Pb4 S3 Se1 in P4/mmm | DFT (PBEsol) | shear modulus (VRH average) 31.39 GPa | polycrystalline Young's modulus (Hill) 79.72 GPa | c11 98.91 GPa | c12 61.99 GPa | c13 14.07 GPa | c33 141.6 GPa